Ni2Si2Tm in I4/mmm, tetragonal / r2SCAN meta-GGA / electrons per atom (filled shells, Tm 5d): 2.3 / band centre from the Fermi level (filled shells, Tm 5d): -3.10 eV / electrons per atom (filled shells, Ni 3d): 8.9 / band centre from the Fermi level (filled shells, Ni 3d): -2.42 eV / electrons per atom (filled shells, Si 3p): 3.1 / band centre from the Fermi level (filled shells, Si 3p): -3.82 eV